Simulation summary

crystal; symmetry; system; functional; remark; result
AlB2P2As; Cmc21; neutral antisite B on the As sublattice, calculated in a cell of 72 atoms; r2SCAN; -; maximum host-atom displacement 0.395 Å
SrPb3Ti4O12; Amm2; neutral O vacancy (site 3 of 5), 40-atom cell; r2SCAN; -; "average displacement of first-nearest-neighbor atoms away from the defect site 0.063 Å; maximum host-atom displacement 0.302 Å"
Hg2Zn5Te7; R3m; neutral Te interstitial, 42-atom cell, from the pure elements; PBEsol; -; E_form 1.94 eV
(010)-oriented TiCs2F4Cl2 surface; C2/m; d_slab = 3.4 Å; HSE06; -; calculated minimum direct band gap 4.948 eV
WRb3O3F3; R3; substitutional P on the O site, site fraction 1/9; PBEsol; -; "total spin moment m_s of the cell 1 Bohr magnetons; largest atomic spin magnetic moment 0.454 Bohr magnetons"
TaTi3C2N2; R-3m; neutral interstitial H, relative to the pure elements, supercell of 32 atoms; HSE06; doubtful: it includes the strain energy of another functional's geometry; E_form 1.79 eV
Cd4AsSe2I; I-42m; -; DSH; -; "calculated width of the largest electronic gap close to E_F 1.556 eV; calculated energy separation between the highest filled and lowest empty states 1.556 eV"
YAu4Zn3; R-3m; Sc substituting for Y, 1 in 4; PBEsol; -; ΔE_sub 0.51 eV
LaPtSbO6; P312; -; HSE06; doubtful; electron effective mass m* 2.50 m₀
(001)-oriented Nb2Ti2C3 surface; C2/m; d_slab = 5.3 Å; r2SCAN; -; "mean NN distance 2.104 Å; film thickness (nucleus to nucleus) 3.619 Å; shortest interatomic distance 2.051 Å"
(100)-oriented Pt2FeV surface; Pmmn; d_slab = 8.6 Å; r2SCAN; doubtful; electron work function 4.81 eV
AlNi4Ge; Pmc21; substitutional Tl on the Al site, site fraction 1/4; PBEsol; -; mean density of states in a window of roughly ±0.4 eV centred on E_F 0.554 states/eV per atom